a free-standing (010) film of 6 cation layers cut from polar orthorhombic (Pca21) ZrO2, polar axis c, 1×2 cell, bare by one-shot HSE06 on r²SCAN+rVV10 orbitals and geometries (remark: this method missed its lab check; the k-mesh can miss a band edge) => ionisation energy (from the bulk band edge, face with the higher vacuum level) 9.10 eV, ionisation energy (from the bulk band edge, face with the lower vacuum level) 8.39 eV
a free-standing (010) film of 6 cation layers cut from polar orthorhombic (Pca21) HfO2, polar axis c, with 2 × (O replaced by 2 F) on each face per 26 Å² cell by r²SCAN+rVV10 (remark: the same calculation in HSE06 missed its lab check; the k-mesh can miss a band edge) => ionisation energy (from the bulk band edge, mean of both faces) 7.68 eV
unsupported (101̄0) nanosheet of 6 cation layers taken from the wurtzite polymorph of AlN (P6_3mc), zero adsorbate coverage by r²SCAN+rVV10 (remark: the same calculation in HSE06 missed its lab check; the k-mesh can miss a band edge) => ionisation energy (from the bulk band edge, mean of both faces) 6.25 eV
isolated slab of 11 cation layers cleaved from bulk rutile SnO₂ (P42/mnm) along the (001) plane, zero adsorbate coverage by one-shot HSE06 on r²SCAN+rVV10 orbitals and geometries (remark: not checked against measurements; the k-mesh can miss a band edge) => ionisation energy (mean of both faces) 7.52 eV